Calculated properties

With rev-vdW-DF2, we obtain for the band of the antisymmetric C-H stretch of CH3 bonded to O (4 modes per cell) at the reacting site after the step O-H* + SiPh(OMe)3 → O-SiPh(OMe)2* + MeOH on OH-terminated α-cristobalite SiO₂(101) with 4.9 single Si-OH groups per nm² (supercell cross-section 1.6 nm²) (remark: such values missed their lab check in r2SCAN+rVV10; the product may have lower forms) a harmonic wavenumber (intensity-weighted mean) of 3021 cm-1.